## MoWSnS₆ (space group Cm, no. 8), isolated sheet, thickness 1 layer
r2SCAN+D3(BJ) results
CBM effective mass: 0.77 m0

## V₂TiBaO₈ (space group P3̄m1, no. 164)
HSE results
E_f: -2.9 eV per atom

## ordered AlP₀.₄As₀.₆ (space group C2, no. 5), (100) surface, 17.7 Å thin film
HSE results
nearest-neighbor distance averaged over all atoms: 2.360 Å
height difference between the highest and lowest nuclei in the film: 17.20 Å
minimum interatomic distance: 2.198 Å

## Ir₄LaCaP₄ (space group P4/mmm, no. 123)
r²SCAN results
lattice parameter along the a axis: 3.969 Å
lattice parameter c: 10.81 Å
density: 10.45 g/cm3
nearest-neighbor distance averaged over all atoms: 2.529 Å
average bond length from P to its 4 closest atoms: 2.380 Å

## Si4C (space group Imm2)
r2SCAN+SOC results
N(E) within ~0.4 eV of E_F: 0.054 states/eV per atom

## SnCs₂Cl₂I₂ (space group I4/mmm, no. 139), (100) surface, 8.3 Å thin film
HSE results
computed smallest valence-to-conduction band gap at the same k-point: 2.729 eV
lab value: bulk SnCs2Cl2I2 (I4/mmm): band gap 2.62 eV

## Ta₂MgS₄ (space group Imm2, no. 44), substitutional N impurity at the S site (4-fold site), 1 in every 20 substituted
r2SCAN+SOC results
computed widest gap in the density of states around E_F: 0.240 eV
computed highest occupied to lowest unoccupied eigenvalue gap: 0.000 eV

## Ca3InN3 (space group P63/m), (0001) surface, 5.0 Å film
HSE results
ionization potential: 4.5 eV